compound, symmetry, case, theory, remark, result
one boron atom introduced into the amorphous TaN structure, -, "one cell, most favorable site, Ta–2.18/2.21/2.21/2.25/2.30/2.37 Å", r²SCAN, "a most stable site has a host atom moved to another place, and a lower one may have been missed; a learned potential made the glass", atoms-in-molecules (AIM) net charge on the B atom -1.64 e; B partial volume (approx.) 7.7 Å³; max. host atom displacement (N moves most) 2.96 Å
interstitially incorporated B in amorphous Pd₈₀Si₂₀, -, "relaxed from the largest voids, site-averaged", r²SCAN, a learned potential made the glass, B Bader charge in the transition state for the lowest-barrier migration hop 0.45 e; volume of the Bader basin of B at the easiest hop's saddle 6.4 Å³; magnetic moment of B at the saddle point of the lowest-barrier hop 0 μ_B; nearest-neighbour distance of B at the saddle point of the lowest-barrier hop 1.98 Å
HfSiO4, I41/amd, "B on Si's site next to interstitial H, charge 0, atom: B with 3 O at 1.39 to 1.41 Å, part of the defect", r²SCAN, -, net Bader charge on B in the ground state 2.36 e
MgO, Fm-3m, "B on Mg's site next to F on O's site, charge +2, atom: B with 3 O at 1.40 to 1.41 Å and 3 Mg at 2.44 Å, part of the defect", r²SCAN, -, net Bader charge on B in the ground state 2.33 e
tantalum nitride (TaN), P6̄2m, "B interstitial, lowest-energy site, kick-out configuration with B on the N site, B coordinated by 1 N, host N displaced from lattice sites", r²SCAN, -, QTAIM atomic charge q(B) -0.65 e; V_Bader(B) 8.8 Å³
platinum dialuminide (PtAl₂), Fm3̄m, "B diffusing interstitially, B on the Pt site with that atom kicked out in the ground state, at the highest saddle point for 3D diffusion, where B has 2 Al and 2 Pt neighbors", r²SCAN, -, QTAIM atomic charge q(B) -0.81 e; V_Bader(B) 12.8 Å³